Calculations on CdPb₅S₆ (space group C2/m) with PET-OMat-S (machine-learned potential) yield a shear modulus (Hill average) of 21.73 GPa, a Young's modulus (Hill average) of 57.48 GPa, a highest zone-centre vibration of the computed cell of 236.4 cm⁻¹, an energy of mixing from PbS and CdS in the Fm-3m structure of 14.57 meV/atom, a Poisson's ratio (Hill average) of 0.323 and a longitudinal speed of sound in a polycrystal of 3.416 km/s.
With hybrid DFT (HSE06), we obtain for LaYO₃ (space group C2/m) a shear modulus (Hill average) of 45.72 GPa, a Young's modulus (Hill average) of 122.8 GPa, an energy of mixing from La2O3 and Y2O3 in the P-3m1 structure of 27.06 meV/atom, a Poisson's ratio (Hill average) of 0.343, a longitudinal speed of sound in a polycrystal of 5.594 km/s and a transverse speed of sound in a polycrystal of 2.735 km/s.
With PET-OMat-S (machine-learned potential), we obtain for Cs₃KNiO₄ (space group Cm) a shear modulus (Hill average) of 10.65 GPa, a Young's modulus (Hill average) of 27.25 GPa, a highest zone-centre vibration of the computed cell of 555.7 cm⁻¹, an energy of mixing from Cs4NiO4 and K4NiO4 in the C2/m structure of 4.695 meV/atom, a Poisson's ratio (Hill average) of 0.280 and a longitudinal speed of sound in a polycrystal of 2.877 km/s.
Calculations on Pt₈CoAuZn₆ (space group Cmmm) with SevenNet-l3i5 (machine-learned potential) yield a shear modulus (Hill average) of 45.12 GPa, a Young's modulus (Hill average) of 125.3 GPa, a highest zone-centre vibration of the computed cell of 220.5 cm⁻¹, an energy of mixing from Pt4AuZn3 and Pt4CoZn3 in the I4/mmm structure of 11.76 meV/atom, a Poisson's ratio (Hill average) of 0.389 and a longitudinal speed of sound in a polycrystal of 4.004 km/s.
Calculations on Rb₄Mg₂IClBr₆ (space group C2/m) with PET-OMAD-S (machine-learned potential) yield a shear modulus (Hill average) of 7.74 GPa, a Young's modulus (Hill average) of 20.17 GPa, a highest zone-centre vibration of the computed cell of 256.0 cm⁻¹, an energy of mixing from Rb2MgClBr3 and Rb2MgIBr3 in the Immm structure of -0.739 meV/atom, a Poisson's ratio (Hill average) of 0.303 and a longitudinal speed of sound in a polycrystal of 2.769 km/s.
With MACE-MPA-0+D3(BJ) (machine-learned potential), we obtain for CdIn2GeN4 (space group I-42m) a shear modulus (Hill average) of 46.78 GPa, a Young's modulus (Hill average) of 125.3 GPa, an elastic constant C11 of 193.8 GPa, an elastic constant C12 of 121.9 GPa, an elastic constant C13 of 114.8 GPa and an elastic constant C33 of 127.8 GPa.
With PET-OMat-S (machine-learned potential), we obtain for Pt₂CuIn (space group I4/mmm) a shear modulus (Hill average) of 55.10 GPa, a Young's modulus (Hill average) of 149.0 GPa, an elastic constant C11 of 223.1 GPa, an elastic constant C12 of 139.8 GPa, an elastic constant C13 of 139.1 GPa and an elastic constant C33 of 226.2 GPa.
With PET-MAD-S 1.6 (machine-learned potential), we obtain for Ba4Na4Se3SF4 (space group I4mm) a shear modulus (Hill average) of 21.90 GPa, a Young's modulus (Hill average) of 55.39 GPa, a highest zone-centre vibration of the computed cell of 306.9 cm⁻¹, an energy of mixing from BaNaSeF and BaNaSF in the P4/nmm structure of 2.076 meV/atom, a Poisson's ratio (Hill average) of 0.265 and a longitudinal speed of sound in a polycrystal of 4.000 km/s.
With MACE-MPA-0+D3(BJ) (machine-learned potential), we obtain for SrNiH₆ (space group R3̄m) a shear modulus (Hill average) of 24.06 GPa, a Young's modulus (Hill average) of 61.51 GPa, an elastic constant C11 of 94.32 GPa, an elastic constant C12 of 31.86 GPa, an elastic constant C13 of 27.37 GPa and an elastic constant C33 of 63.47 GPa.
Calculations on Mg2Y3Ag (space group P4/mmm) with PET-MAD-S 1.6 (machine-learned potential) yield a shear modulus (Hill average) of 23.19 GPa, a Young's modulus (Hill average) of 59.73 GPa, an elastic constant C11 of 67.18 GPa, an elastic constant C12 of 39.24 GPa, an elastic constant C13 of 38.87 GPa and an elastic constant C33 of 55.52 GPa.
Calculations on HfWS₄ (space group P2₁) with PET-MAD-S 1.6 (machine-learned potential) yield a shear modulus (Hill average) of 45.13 GPa, a Young's modulus (Hill average) of 115.5 GPa, a Poisson's ratio (Hill average) of 0.279, a longitudinal speed of sound in a polycrystal of 4.463 km/s, a transverse speed of sound in a polycrystal of 2.470 km/s and an elastic Debye temperature of 310.6 K.
With MACE-MPA-0 (machine-learned potential), we obtain for EuCuGa2 (space group Cmcm) a shear modulus (Hill average) of 25.48 GPa, a Young's modulus (Hill average) of 66.10 GPa, a highest zone-centre vibration of the computed cell of 190.8 cm⁻¹, a Poisson's ratio (Hill average) of 0.297, a longitudinal speed of sound in a polycrystal of 3.455 km/s and a transverse speed of sound in a polycrystal of 1.856 km/s.